Calculated properties

| compound | space group | case | theory | remark | result |
|---|---|---|---|---|---|
| non-crystalline In–Ga–Zn oxide with [In]:[Ga]:[Zn] = 2:1:2 | - | In atom (bonded to 5 O; 2.79 Å from the defect) at an O vacancy (charge +2; the missing O was bonded to 2 In and 2 Zn; nearest metals In at 2.4 Å, Zn at 2.7 Å, In at 2.8 Å, Zn at 3.2 Å and In at 3.6 Å) | r2SCAN meta-GGA | such values missed their lab check, which had only other elements; a learned potential made the glass; includes a lasting rearrangement of the glass | ¹¹⁵In nuclear quadrupole coupling constant (C_Q) 264 MHz; asymmetry parameter of the nuclear quadrupole interaction 0.63 |
| HF-induced Si–C bond scission in Si(OSiH3)3–CH3 (low-k OSG cluster model) in water | - | microsolvated by 3 additional H2O, c(etchant) = 1 mol/L, direct path without an adduct | LC-ωPBE-D3(BJ)/SMD//B3LYP-D4 | this method missed its lab check | free energy of activation ΔG_act (25 °C, max. rise from reactants or any prior minimum) 178.4 kJ/mol; log10 of the per-bond transition state theory rate in s⁻¹ at 25 °C in 1 M etchant -18.5 |
| pre-reaction complex for the gas-phase abstraction reaction SiH3N(CH3)2 + Cl → SiH3N(CH2)(CH3) + HCl | - | spin doublet | ωB97X-D3(BJ) | - | distance between the C and H atoms whose bond is broken in the reaction 1.10 Å; MBO of the C–H bond that breaks in the reaction 0.95; Cl–H distance (bond formed in the reaction) 3.08 Å; MBO of the Cl–H bond that forms in the reaction 0.00 |
| reaction Ru(cymene)(tmm)* → Ru(cyclo[C(C(CH3)2)CHCHC(CH3)CHCH])(tmm)* + H* on Ru(0001) | - | cymene: p-cymene, tmm: trimethylenemethane | rev-vdW-DF2 | - | C–H distance in the transition state, breaking bond 1.44 Å; imaginary frequency of the transition state (magnitude, rigid slab) 770 cm-1; q_Bader(ads) at the TS -0.19 e; ZPE correction to the forward barrier -0.12 eV |
| zirconium(III) nitride (ZrN) | Fm-3m | Mn replacing Zr | RPBE on r²SCAN geometries | not checked against measurements | E_sol(Mn), μ_Mn = E_bulk(Mn), μ_Zr = E_bulk(Zr) 2.90 eV |
| bare Cu(111) surface | - | surface Cu atom (bonded to H and 9 Cu; level with the adsorbate-free surface's top heavy atom; one of 3 alike) beside reacted HBr (split into Br (on Cu) and H (on Cu)), at a coverage of 1.14/nm² | PBEsol ΔSCF on r²SCAN+rVV10 geometries | other products may be lower | BE(Cu 2p3/2) relative to the Fermi edge with single-line experimental calibration 932.72 eV; Cu 2p3/2 chemical shift referenced to the substrate's own Cu 2p3/2 line -0.09 eV |
| cobalt monosilicide (CoSi) | P213 | [100](001) slip, interplanar spacing 1.28 Å at the slip plane | r2SCAN meta-GGA | - | Burgers vector magnitude of the slip 4.383 Å |
| short-circuited Ir(111)/Hf0.5Zr0.5O2(111)/Ir(111) capacitor with the film in the ferroelectric Pca2_1 phase | - | thickness: 8 cation planes, alloy: ordered, electrodes: fcc Ir strained to the film, model: abrupt single-domain, P reference: cubic fluorite, plane numbering: along P | r²SCAN+rVV10 | not checked against measurements | cation–anion polar displacement along the film normal in cation plane 7 0.17 Å; cation–anion polar displacement along the film normal in cation plane 8 0.23 Å |